When RbScO2 (R-3m) is calculated with r2SCAN, the rms displacement along one axis at 298 K (Rb) is 0.092 Å, the rms displacement along one axis at 298 K (Sc) is 0.067 Å and the rms displacement along one axis at 298 K (O) is 0.076 Å.
When NaFe3(SO4)2(OH)6 (C2, No. 5) is calculated with r2SCAN+U, the rms displacement along one axis at 298 K (Na) is 0.305 Å, the rms displacement along one axis at 298 K (Fe) is 0.083 Å, the rms displacement along one axis at 298 K (H) is 0.158 Å, the rms displacement along one axis at 298 K (S) is 0.083 Å and the rms displacement along one axis at 298 K (O) is 0.105 Å.